Task: estimate the r2SCAN+rVV10 result for CuHg2BS4 [I-4].
Answer: hole effective mass (harmonic mean over directions) 0.252 m0

Q: What does r2SCAN give for Y8PSe4S3 [R-3m]?
A: The lattice constant a is 7.968 Å and the c lattice constant is 19.90 Å.